Simulation summary

With transition-state theory with Eckart tunneling on r2SCAN-D4//ωB97X-D3(BJ), we obtain for the gas-phase abstraction Ru(acac)3 + CH3 → Ru(CH3C(O)CHC(CH2)O)(acac)2 + CH4 (acac: acetylacetonate) (remark: not checked against measurements) a log10 of the high-pressure-limit rate constant (cm³ molecule⁻¹ s⁻¹) at 100 °C of -15.6, a log10 of the high-pressure-limit rate constant (cm³ molecule⁻¹ s⁻¹) at 200 °C of -15.3, a log10 of the high-pressure-limit rate constant (cm³ molecule⁻¹ s⁻¹) at 300 °C of -15.0 and a log10 of the high-pressure-limit rate constant (cm³ molecule⁻¹ s⁻¹) at 400 °C of -14.7.

Calculations on HCOOH adsorbate on a hydroxylated monoclinic HfO₂(001) surface with a bridging OH coverage of 7.6 per nm² (coverage 0.95 per nm², reacted: split into CHO2 (on Hf) and H (on O), 1 O-H bond opened) with HSE06-D3//r2SCAN+rVV10 (remark: not checked against measurements; other products may be lower) yield a ΔE_ads, reactive, from the gas phase (exothermic < 0) of -1.63 eV.

With r2SCAN, we obtain for Re_In in cubic indium(III) oxide (on the In site with 6 O neighbours at a mean 2.19 Å, net spin 1 μB at charge +3 and 2 μB at charge +2) (remark: this method missed its lab check) a (3+/2+) thermodynamic transition level above the valence band edge of 0.97 eV and a (3+/2+) thermodynamic transition level below the conduction band edge of 0.70 eV.

With LAK on r2SCAN geometries, we obtain for an O atom (bonded to 1 Ga and 2 Zn; to 1 In, 1 Ga and 2 Zn without the defect; 2.68 Å from the defect) at an O vacancy holding one H (charge +1; as H on metal; the missing O was bonded to 1 In and 2 Zn; nearest metals Zn at 1.9 Å, Zn at 1.9 Å, In at 2.8 Å, Ga at 3.2 Å and Ga at 3.4 Å) in amorphous phase of In-Ga-Zn-O with 1:1:2 cation stoichiometry (remark: such values missed their lab check; a learned potential made the glass) a nuclear quadrupole coupling constant C_Q of ¹⁷O of 3.53 MHz.

With PBEsol ΔSCF on r2SCAN+rVV10 geometries, we obtain for a C atom (bonded to 2 H and 2 C; one of 2 alike) of intact adsorbed BuPO3H2 on bare Cu(111) (coverage 0.67 per nm²) (remark: its lab check passed, but had no case like this) a C 1s core-level binding energy (CLBE, Fermi-level reference, aligned to one measured peak) of 284.62 eV.

With rev-vdW-DF2, we obtain for a bilayer of HfSSe (Se-Hf-S from the bottom) on HfSSe (S-Hf-Se from the bottom) in AbC AcB stacking (sites lettered from the bottom, anions in capitals) (remark: not checked against measurements) a ΔV (top vacuum − bottom vacuum) of 84.7 mV, an interlayer shear mode (SM) frequency for rigid layers of 13.0 cm⁻¹, an interlayer breathing frequency ω_LB in the rigid-layer model of 28.9 cm⁻¹ and a ΔV (electrostatic potential averaged over atomic sites, top layer − bottom layer) of 71.0 mV.

Calculations on H₂Se on the bare (001) surface of TiSi₂ in the C54 structure (coverage 0.64 per nm², reacted: split into SeH (on Si and Ti) and H (on Si and Ti), 1 Se-H bond opened) with optB88-vdW (remark: not checked against measurements; the thin slab distorts; the surface is metastable, as it has a lower form; other products may be lower) yield a ΔE_ads, reactive, from the gas phase (exothermic < 0) of -1.92 eV.

Calculations on Na_Ga in β-gallium(III) oxide (octahedral Ga site, neutral, 1e20 defects/cm³) with r2SCAN + T-matrix and Boltzmann transport (remark: this method missed its lab check; rough, as an atom is too loosely held to be harmonic) yield an average phonon-defect scattering rate at 1.5 THz due to force-constant changes only of 27 ns⁻¹, an average phonon-defect scattering rate at 2 THz due to force-constant changes only of 37 ns⁻¹, an average phonon-defect scattering rate at 3 THz due to force-constant changes only of 140 ns⁻¹, an average phonon-defect scattering rate at 4 THz due to force-constant changes only of 130 ns⁻¹ and an average phonon-defect scattering rate at 6 THz due to force-constant changes only of 130 ns⁻¹.